First-principles data

When Na2CrSb2S6 (C2/m) is calculated with DFT-r2SCAN, the total magnetic moment per atom is 0.2 μB/atom.
When ZrFeRhSi2 (I-4m2) is calculated with DFT-r2SCAN, the total magnetic moment per atom is 0.0 μB/atom.
We ran DFT-r2SCAN on Mg3In2Al (Cmmm) and found that its density of states at the Fermi level is 0.36 per eV per atom.
When Ca2Rh5AlSi2 (P4/mbm) is calculated with DFT-r2SCAN, the interband ε2 at 3 eV is 9.3 and the interband ε2 at 5 eV is 7.7.